DFT results

DFT-r2SCAN predicts that an O atom (bonded to 3 Ga and 1 Zn; 3.21 Å from the defect) at an O vacancy (charge 0; the missing O was bonded to 1 Ga and 3 Zn; nearest metals Ga at 1.6 Å, Zn at 1.8 Å, Zn at 1.8 Å, Zn at 3.1 Å and Ga at 3.4 Å) in a-InGaZnO₄ cooled at a rate of 3 × 10¹² K/s (remark: such values missed their lab check; a learned potential made the glass) has a ¹⁷O quadrupolar coupling constant C_Q of -3.80 MHz and an asymmetry parameter η of the electric field gradient tensor of 0.30.
HSE06 on r2SCAN geometries gives an O atom (bonded to 1 In, 1 Ga and 1 Zn at 1.84 to 2.14 Å) in amorphous In-Ga-Zn oxide (In:Ga:Zn = 5:1:6) (defect-free, quenched sample 4) (remark: such values missed their lab check; a learned potential made the glass) a ¹⁷O quadrupolar coupling constant C_Q of -4.94 MHz.
LAK on r2SCAN geometries predicts that an O atom (bonded to 4 In; 3.04 Å from the defect) at interstitial H (charge +1; as a hydroxyl; nearest metals Ga at 2.5 Å, Ga at 2.5 Å, In at 2.6 Å, Ga at 2.7 Å and In at 3.1 Å) in amorphous phase of In-Ga-Zn-O with 2:2:1 cation stoichiometry (remark: such values missed their lab check; a learned potential made the glass) has a ¹⁷O quadrupolar coupling constant C_Q of -1.76 MHz.
DFT-r2SCAN gives an O atom (bonded to 3 Ga; 3.80 Å from the defect) at an O vacancy (charge +2; the missing O was bonded to 3 Ga; nearest metals Ga at 2.4 Å, Ga at 2.4 Å, Ga at 3.0 Å, Ga at 3.2 Å and Ga at 3.5 Å) in amorphous-phase Ga₂O₃ (remark: such values missed their lab check; a learned potential made the glass; includes a lasting rearrangement of the glass) a ¹⁷O quadrupolar coupling constant C_Q of 5.60 MHz and an asymmetry parameter η of the electric field gradient tensor of 0.19.
HSE06 on r2SCAN geometries predicts that an O atom (bonded to 3 Ga; 3.90 Å from the defect) at interstitial H (charge +1; as a hydroxyl; nearest metals Ga at 2.5 Å, Zn at 2.6 Å, Ga at 2.8 Å, Ga at 3.4 Å and Zn at 3.5 Å) in amorphous Ga-Zn oxide (Ga:Zn = 5:1) (remark: such values missed their lab check; a learned potential made the glass; includes a lasting rearrangement of the glass) has a ¹⁷O quadrupolar coupling constant C_Q of 6.05 MHz.
LAK on r2SCAN geometries predicts that an O atom (bonded to 1 In, 1 Ga and 2 Zn; 3.91 Å from the defect) at an O vacancy (charge +2; the missing O was bonded to 2 In and 1 Zn; nearest metals Zn at 2.0 Å, In at 2.3 Å, In at 2.6 Å, Ga at 3.2 Å and Zn at 3.3 Å) in amorphous phase of In-Ga-Zn-O with 3:1:2 cation stoichiometry (remark: such values missed their lab check; a learned potential made the glass) has a ¹⁷O quadrupolar coupling constant C_Q of 2.46 MHz.
LAK on r2SCAN geometries predicts that an O atom (bonded to 3 Ga; 2.88 Å from the defect) at interstitial H (charge +1; as a hydroxyl; nearest metals Ga at 2.4 Å, Ga at 2.5 Å, In at 2.7 Å, Ga at 2.8 Å and Ga at 3.0 Å) in amorphous In-Ga-O with In:Ga = 1:5 (remark: such values missed their lab check; a learned potential made the glass) has a ¹⁷O quadrupolar coupling constant C_Q of 6.78 MHz.
HSE06 on r2SCAN geometries predicts that an O atom (bonded to 1 In, 1 Ga and 2 Zn; 3.56 Å from the defect) at an O vacancy holding one H (charge +1; as H on metal; the missing O was bonded to 2 In and 2 Ga; nearest metals Ga at 1.8 Å, Ga at 2.1 Å, In at 2.5 Å, In at 2.5 Å and Zn at 3.2 Å) in amorphous phase of In-Ga-Zn-O with 4:2:3 cation stoichiometry (remark: such values missed their lab check; a learned potential made the glass) has a ¹⁷O quadrupolar coupling constant C_Q of -2.43 MHz.
DFT-r2SCAN gives an O atom (bonded to 2 In and 2 Zn; 2.89 Å from the defect) at an O vacancy holding one H (charge +1; as H on metal; the missing O was bonded to 3 In and 1 Ga; nearest metals In at 2.2 Å, In at 2.3 Å, Zn at 2.8 Å, In at 2.8 Å and Ga at 3.3 Å) in amorphous phase of In-Ga-Zn-O with 4:1:1 cation stoichiometry (remark: such values missed their lab check; a learned potential made the glass) a ¹⁷O quadrupolar coupling constant C_Q of 1.35 MHz and an asymmetry parameter η of the electric field gradient tensor of 0.89.
HSE06 on r2SCAN geometries predicts that an O atom (bonded to 2 Ga and 1 Zn; 3.01 Å from the defect) at an O vacancy holding two H (charge +2; as one H on metal and a hydroxyl; the missing O was bonded to 1 Ga and 3 Zn; nearest metals Ga at 1.8 Å, Zn at 2.1 Å, Zn at 2.3 Å, Zn at 2.8 Å and Zn at 3.3 Å) in amorphous In-Ga-Zn oxide (In:Ga:Zn = 1:3:6) (remark: such values missed their lab check; a learned potential made the glass; the structure isn't a minimum in HSE06) has a ¹⁷O quadrupolar coupling constant C_Q of 5.75 MHz.
DFT-r2SCAN gives an O atom (bonded to 2 In and 1 Zn; 3.93 Å from the defect) at an O vacancy (charge 0; the missing O was bonded to 1 In and 3 Zn; nearest metals Zn at 1.6 Å, Zn at 1.8 Å, In at 1.9 Å, Zn at 3.1 Å and Zn at 3.2 Å) in amorphous In-Zn-O with In:Zn = 1:3 (remark: such values missed their lab check; a learned potential made the glass; it may ionize in a larger cell) a ¹⁷O quadrupolar coupling constant C_Q of 4.05 MHz and an asymmetry parameter η of the electric field gradient tensor of 0.84.
LAK on r2SCAN geometries predicts that an O atom (bonded to 3 Zn; 3.01 Å from the defect) at an O vacancy holding two H (charge 0; as two H on metals; the missing O was bonded to 4 Zn; nearest metals Zn at 1.9 Å, Zn at 2.0 Å, Zn at 2.1 Å, Zn at 2.1 Å and Zn at 3.7 Å) in amorphous phase of In-Ga-Zn-O with 1:1:4 cation stoichiometry (remark: such values missed their lab check; a learned potential made the glass; includes a lasting rearrangement of the glass) has a ¹⁷O quadrupolar coupling constant C_Q of -3.27 MHz.